{"compound": "AsGa4P3", "space_group": "P-43m", "system": "+2.4% uniaxial strain along [110], other dimensions held", "method": "DFT (PBE)", "electron band mass [m0]": 0.07}
{"compound": "Al5In3P8", "space_group": "P3m1", "method": "DFT (r2SCAN)", "electron band mass [m0]": 0.37}
{"compound": "Sn4SSe3", "space_group": "Pm", "method": "DFT (LDA)", "electron band mass [m0]": 0.18}
{"compound": "La2O6ScY", "space_group": "P21/c", "method": "DFT (PBEsol)", "electron band mass [m0]": 1.49}